{"formula": "Zn5Se2Te3", "sg": "I-4m2, no. 119", "xc": "GGA-PBE", "electron effective mass m* [m₀]": 0.08}
{"formula": "YNbO4", "sg": "Cmmm", "case": "at 12 GPa", "xc": "GGA-PBE", "orientationally averaged effective hole mass (harmonic average) [m₀]": 2.163}